crystal	symmetry	case	method	static permittivity, as AMSET was given it	polar phonon's effective energy [meV]
CdZn2Se3	Cc	temperature: 300, carriers: electrons, doping: 19	phonons at Γ and the response to a field (r2SCAN+rVV10)	9.6	28
SbSiTe3	R-3	temperature: 300, carriers: holes, doping: 19	phonons at Γ and the response to a field (r2SCAN+D4)	32.8	17